Computed values

LDA+SOC predicts that Ca3Mg2Cu2As4 [P-3m1] has a mean atomic volume of 20.0 A^3/atom. CHGNet 0.3.0 (machine-learned potential) gives ordered In0.25Ga0.25Al0.5N [I-4] (+1.5% (001) biaxial strain) a mean atomic volume of 12.2 A^3/atom. PET-OMat-S (machine-learned potential) predicts that InLa2 [I4/mmm] has a mean atomic volume of 31.4 A^3/atom. SevenNet-0 (machine-learned potential) gives ordered Zr0.75Ti0.25S2 [R-3m] a mean atomic volume of 22.9 A^3/atom.